Fe5PtZnNi3 (P4mm, tetragonal) by PET-OMat-S (machine-learned potential) -> formation energy -0.06 eV per atom
Zr2AuGa3 (R-3m, rhombohedral) by DFT (r2SCAN) -> average volume per atom 17.4 Å³/atom
MnGa2Al6 (P-62m, hexagonal), -2% [0001] uniaxial strain by MACE-MPA-0 (machine-learned potential) -> average volume per atom 15.3 Å³/atom
K4Na2SbBi (P-6m2, hexagonal), -3.6% strain along [1-100], no Poisson relaxation by evGW0@r2SCAN -> calculated smallest direct gap 0.895 eV
MnPd3Ni12 (P4/mmm, tetragonal) by DFT (PBEsol) -> near-Fermi-level density of states (DOS, window half-width ≈ 0.4 eV) 1.425 states/eV per atom, near-E_F spin polarization -44.99 %, Voigt–Reuss–Hill shear modulus 94.03 GPa, VRH-averaged elastic modulus E 245.3 GPa, c11 286.4 GPa, c12 178.7 GPa
Co2Se3 (cobalt(III) selenide) (P21/m, monoclinic), +1% [001] uniaxial strain by DFT (r2SCAN) -> longest Co–neighbour distance in the first coordination sphere 2.809 Å
Mn3CdO4 (Pmmm, orthorhombic) by DFT (PBEsol) (remark: not the ground state) -> near-Fermi-level density of states (DOS, window half-width ≈ 0.2 eV) 0.269 states/eV per atom, near-E_F spin polarization 39.88 %, largest local magnetic moment (spin contribution) 4.426 μB
LuSe3 (Cmcm, orthorhombic), cell parameters taken from ScSe3 by r2SCAN+D3(BJ) -> near-Fermi-level density of states (DOS, window half-width ≈ 0.2 eV) 0.158 states/eV per atom
Cs2TlAlCl6 (Fm-3m, cubic) by hybrid DFT (HSE06) -> average volume per atom 31.9 Å³/atom
LiNbRuGe (F-43m, cubic) by hybrid DFT (HSE06) -> calculated smallest direct gap 1.967 eV, hole conductivity effective mass (directional harmonic mean) 0.525 mₑ
Na2ZnSnSe4 (I-42m, tetragonal) by GW (G₀W₀@r2SCAN) -> calculated band-gap energy 2.81 eV
SNF (P-421c, tetragonal) by SOGGA11 -> onset of the high-absorption region (α ≥ 10/μm) 4.383 eV, R(589 nm) 10.55 %, n at 589 nm 1.962, k at 589 nm 0.000, n at 193 nm 1.297, k at 193 nm 1.082